crystal & space group & method & result \\
\hline
La3FeO7 & Cmcm & r²SCAN+U & mean phonon frequency ⟨ω⟩ for La atoms 127 cm⁻¹; mean phonon frequency ⟨ω⟩ for Fe atoms 285 cm⁻¹; mean phonon frequency ⟨ω⟩ for O atoms 355 cm⁻¹ \\
SnTl2O3 & Pnma & r2SCAN meta-GGA & mean phonon frequency ⟨ω⟩ for Tl atoms 62 cm⁻¹; mean phonon frequency ⟨ω⟩ for Sn atoms 196 cm⁻¹; mean phonon frequency ⟨ω⟩ for O atoms 385 cm⁻¹ \\
TiAu2Cs2Te4 & C222 & r²SCAN+rVV10 & mean phonon frequency ⟨ω⟩ for Cs atoms 56 cm⁻¹; mean phonon frequency ⟨ω⟩ for Au atoms 60 cm⁻¹; mean phonon frequency ⟨ω⟩ for Ti atoms 241 cm⁻¹; mean phonon frequency ⟨ω⟩ for Te atoms 106 cm⁻¹ \\
ZnCd2O3 & Imm2 & r2SCAN meta-GGA & arithmetic mean of the phonon frequencies 273 cm⁻¹; Debye temp. (from avg. phonon frequency) 524 K; largest gap in the phonon spectrum 120 cm⁻¹; vibrational energy at 0 K 50.8 meV per atom; heat capacity per unit mass at constant volume and 298 K 0.370 kJ/(kg K) \\
Ni5Fe & Cmmm & r2SCAN meta-GGA & mean phonon frequency ⟨ω⟩ for Fe atoms 217 cm⁻¹; mean phonon frequency ⟨ω⟩ for Ni atoms 211 cm⁻¹ \\
Mg4BaGe3 & P4/mmm & r2SCAN meta-GGA & mean phonon frequency ⟨ω⟩ for Ba atoms 85 cm⁻¹; mean phonon frequency ⟨ω⟩ for Mg atoms 217 cm⁻¹; mean phonon frequency ⟨ω⟩ for Ge atoms 142 cm⁻¹ \\
SrIn2Se2S2 & Cccm & r²SCAN+rVV10 & mean phonon frequency ⟨ω⟩ for Sr atoms 100 cm⁻¹; mean phonon frequency ⟨ω⟩ for In atoms 125 cm⁻¹; mean phonon frequency ⟨ω⟩ for Se atoms 139 cm⁻¹; mean phonon frequency ⟨ω⟩ for S atoms 227 cm⁻¹ \\
vanadium(V) fluoride (VF5) & Pnma & r²SCAN+rVV10 & mean phonon frequency ⟨ω⟩ for V atoms 391 cm⁻¹; mean phonon frequency ⟨ω⟩ for F atoms 330 cm⁻¹ \\
BaAg2Ge2 & I4/mmm & r2SCAN meta-GGA & mean phonon frequency ⟨ω⟩ for Ba atoms 93 cm⁻¹; mean phonon frequency ⟨ω⟩ for Ag atoms 81 cm⁻¹; mean phonon frequency ⟨ω⟩ for Ge atoms 135 cm⁻¹ \\
yttrium pentaphosphide (YP5) & P21/m & r2SCAN meta-GGA & mean phonon frequency ⟨ω⟩ for Y atoms 143 cm⁻¹; mean phonon frequency ⟨ω⟩ for P atoms 302 cm⁻¹ \\
ZrHf2Ba3O9 & P-3m1 & r2SCAN meta-GGA & mean phonon frequency ⟨ω⟩ for Ba atoms 100 cm⁻¹; mean phonon frequency ⟨ω⟩ for Hf atoms 166 cm⁻¹; mean phonon frequency ⟨ω⟩ for Zr atoms 236 cm⁻¹; mean phonon frequency ⟨ω⟩ for O atoms 371 cm⁻¹ \\
SnVO4 & Cmmm & r²SCAN+U & mean phonon frequency ⟨ω⟩ for Sn atoms 211 cm⁻¹; mean phonon frequency ⟨ω⟩ for V atoms 297 cm⁻¹; mean phonon frequency ⟨ω⟩ for O atoms 463 cm⁻¹ \\
La2Rh2In & P4/mbm & r2SCAN meta-GGA & mean phonon frequency ⟨ω⟩ for La atoms 91 cm⁻¹; mean phonon frequency ⟨ω⟩ for Rh atoms 68 cm⁻¹; mean phonon frequency ⟨ω⟩ for In atoms 92 cm⁻¹ \\
Pt2LaB & P6222 & r2SCAN meta-GGA & mean phonon frequency ⟨ω⟩ for La atoms 113 cm⁻¹; mean phonon frequency ⟨ω⟩ for Pt atoms 91 cm⁻¹; mean phonon frequency ⟨ω⟩ for B atoms 499 cm⁻¹ \\
AlB2-type YB2 & P6/mmm & r2SCAN meta-GGA & mean phonon frequency ⟨ω⟩ for Y atoms 187 cm⁻¹; mean phonon frequency ⟨ω⟩ for B atoms 513 cm⁻¹ \\
SmTlS2 & R-3m & r²SCAN+rVV10 & mean phonon frequency ⟨ω⟩ for Tl atoms 44 cm⁻¹; mean phonon frequency ⟨ω⟩ for Sm atoms 109 cm⁻¹; mean phonon frequency ⟨ω⟩ for S atoms 208 cm⁻¹ \\
tetragonal Nb5Ge3 & - & r2SCAN meta-GGA & mean phonon frequency ⟨ω⟩ for Nb atoms 181 cm⁻¹; mean phonon frequency ⟨ω⟩ for Ge atoms 212 cm⁻¹ \\
TiHfS4 & C2/m & r²SCAN+rVV10 & mean phonon frequency ⟨ω⟩ for Hf atoms 109 cm⁻¹; mean phonon frequency ⟨ω⟩ for Ti atoms 189 cm⁻¹; mean phonon frequency ⟨ω⟩ for S atoms 258 cm⁻¹ \\
calcium bichromate (CaCr2O7) & P21 & r2SCAN meta-GGA & mean phonon frequency ⟨ω⟩ for Ca atoms 207 cm⁻¹; mean phonon frequency ⟨ω⟩ for Cr atoms 434 cm⁻¹; mean phonon frequency ⟨ω⟩ for O atoms 431 cm⁻¹ \\
B13N2 & C2/m & r2SCAN meta-GGA & mean phonon frequency ⟨ω⟩ for B atoms 725 cm⁻¹; mean phonon frequency ⟨ω⟩ for N atoms 740 cm⁻¹ \\
Sr3BaSi2 & Pmc21 & r2SCAN meta-GGA & mean phonon frequency ⟨ω⟩ for Ba atoms 69 cm⁻¹; mean phonon frequency ⟨ω⟩ for Sr atoms 96 cm⁻¹; mean phonon frequency ⟨ω⟩ for Si atoms 182 cm⁻¹ \\
TlTbS2 & R-3m & r²SCAN+rVV10 & mean phonon frequency ⟨ω⟩ for Tl atoms 44 cm⁻¹; mean phonon frequency ⟨ω⟩ for Tb atoms 108 cm⁻¹; mean phonon frequency ⟨ω⟩ for S atoms 215 cm⁻¹ \\
HfBiCa2O6 & R3 & r2SCAN meta-GGA & arithmetic mean of the phonon frequencies 291 cm⁻¹; Debye temp. (from avg. phonon frequency) 558 K; largest gap in the phonon spectrum 51 cm⁻¹; vibrational energy at 0 K 54.1 meV per atom; heat capacity per unit mass at constant volume and 298 K 0.368 kJ/(kg K) \\
OsY4Br4 & C2/c & r²SCAN+rVV10 & mean phonon frequency ⟨ω⟩ for Y atoms 149 cm⁻¹; mean phonon frequency ⟨ω⟩ for Os atoms 130 cm⁻¹; mean phonon frequency ⟨ω⟩ for Br atoms 104 cm⁻¹ \\